Computed values

Calculations on Bi1 K1 O3 Zn4 in #187 with PBE yield a V/N of 19.4 Å^3/atom.
With PET-OMat-S+D3(BJ) (machine-learned potential), we obtain for KMgP in P4/nmm (-1.5% biaxial strain in the (110) plane) a V/N of 23.4 Å^3/atom.